First-principles data

We ran DFT (r2SCAN) on a vacancy on O's site in monoclinic ZrO2 (P21/c) (threefold O site, charge +2) (remark: a lower structure may have been missed; this charge state may not be the stable one) and found that its shortest vacancy–O distance is 2.19 Å, its distance from the vacancy site to its 2 nearest Zr neighbors is 2.29 Å, its d(vacancy–Zr) for the 3rd closest Zr is 2.33 Å, its vacancy–O distance (2nd nearest O atom) is 2.43 Å and its d(vacancy–O) for the 3rd closest O is 2.53 Å.